| compound | space group | method | remark | formation energy from the elements [eV/atom] |
|---|---|---|---|---|
| LaRuP | P4/nmm | MACE-MPA-0 (machine-learned potential) | doubtful: it relaxed to a cell whose proportions differ from the given one's by over 8% | -1.02 |
| tetragonal Cu₂BeGeTe₄ | I4̄2m, No. 121 | mBEEF | doubtful: it includes the strain energy of another functional's geometry | -0.21 |
| orthorhombic Hf-Zr-In compound Hf₂ZrIn₉ | Fmmm, No. 69 | PET-OMat-S (machine-learned potential) | - | -0.12 |
| monoclinic beryllium tin zinc telluride (BeSn₂ZnTe₄) | C2/m, No. 12 | HSE | doubtful: it includes the strain energy of another functional's geometry | -0.14 |
| cubic scandium platinum arsenide (ScPtAs) | F4̄3m, No. 216 | LDA | - | -1.16 |
| Li4HCl2Br | P2/m | r²SCAN | - | -1.52 |
| MgPt5 | Cmmm | optB88-vdW | doubtful: it includes the strain energy of another functional's geometry | -0.43 |
| LaRhSn3 | I4mm | revTPSS | - | -0.73 |